Calculated properties

rhombohedral AgSiP (space group R3m)
functional: r2SCAN meta-GGA
remark: without LO-TO splitting
maximum zone-center phonon frequency (no LO-TO splitting): 528 cm^-1